DFT results

Crystal; Symmetry; Case; Method; Remark; Result
BaAgTeF; P4/nmm; missing F atom; r²SCAN+rVV10 with HSE06 band edges; -; "N_unpaired (q = +1) 0.00; N_unpaired (q = 0) 1"
wurtzite ZnO; P63mc; Li on Zn's site; r²SCAN with HSE06 band edges; further charges may be stable; "N_unpaired (q = 0) 1; N_unpaired (q = -1) 0.00"
Cu2InAlTe4; I-4; Cu-on-In antisite; r²SCAN+rVV10 with HSE06 band edges; -; "N_unpaired (q = 0) 0.00; N_unpaired (q = -1) 1; N_unpaired (q = -2) 0.00"
sulvanite-type copper vanadium selenide; -; Mo at the vanadium position; r²SCAN with HSE06 band edges; further charges may be stable; "N_unpaired (q = +1) 0.00; N_unpaired (q = 0) 1"
CsNbB2O6; Pmn2_1; H interstitial; r²SCAN with HSE06 band edges; -; "N_unpaired (q = +1) 0.00; N_unpaired (q = 0) 1; N_unpaired (q = -1) 0.00"
GaAl4Sb5; Imm2; missing Ga atom; r²SCAN+rVV10 with HSE06 band edges; further charges may be stable; "N_unpaired (q = +1) 0.00; N_unpaired (q = -1) 2; N_unpaired (q = -2) 1; N_unpaired (q = -3) 0.00"
SiSe2 (silicon diselenide); I4/mcm; missing Se atom; r²SCAN+rVV10 with HSE06 band edges; -; "N_unpaired (q = 0) 0.00; N_unpaired (q = -1) 1"
In2Se3 (indium(III) selenide); Cc; Zn at the In position, Wyck. 4a, frac. coords. 0.03 0.26 0.5; r²SCAN+rVV10 with HSE06 band edges; further charges may be stable; "N_unpaired (q = 0) 1; N_unpaired (q = -1) 0.00"
Hg3CdS4; I-42m; Mn at the Cd position; r²SCAN+rVV10 with HSE06 band edges; -; "N_unpaired (q = +1) 4; N_unpaired (q = 0) 5"
LiTiF5; C2/c; missing F atom, 8f lattice site located at 0.03, 0.26, 0.46; r²SCAN with HSE06 band edges; "further charges may be stable; Its formation energy is below zero at every Fermi level, so either the crystal takes up this defect in bulk, or a competing phase that would limit it isn't listed"; "N_unpaired (q = +1) 0.00; N_unpaired (q = 0) 1"
Mg4SnSe6; Cc; Al on Mg's site, site 4a at 0 0.1 0; r²SCAN+rVV10 with HSE06 band edges; -; "N_unpaired (q = +1) 0.00; N_unpaired (q = 0) 1; N_unpaired (q = -1) 0.00"
Ca3MgO4; Cmmm; Cl at the O position, site multiplicity 4, Wyckoff letter h, frac. coords 0.26 0 0.5; r²SCAN with HSE06 band edges; further charges may be stable; "N_unpaired (q = +1) 0.00; N_unpaired (q = 0) 1"
BaSi(PO4)2; C2/m; Nb on Si's site; r²SCAN with HSE06 band edges; -; "N_unpaired (q = +1) 0.00; N_unpaired (q = 0) 1; N_unpaired (q = -1) 2; N_unpaired (q = -2) 1"
β-potassium carbonate; -; Cl at the O position, 8f lattice site located at 0.17, 0.4, 0.69; r²SCAN with HSE06 band edges; -; "N_unpaired (q = +1) 0.00; N_unpaired (q = 0) 1; N_unpaired (q = -1) 0.00"
tetragonal zircon bismuth vanadate; I4_1/amd; Bi-on-vanadium antisite; r²SCAN with HSE06 band edges; further charges may be stable; "N_unpaired (q = +3) 1; N_unpaired (q = +1) 1; N_unpaired (q = 0) 0.00; N_unpaired (q = -2) 0.00"
AgInGeTe4; I-4; Ag on In's site; r²SCAN+rVV10 with HSE06 band edges; further charges may be stable; "N_unpaired (q = 0) 0.00; N_unpaired (q = -1) 1; N_unpaired (q = -2) 0.00"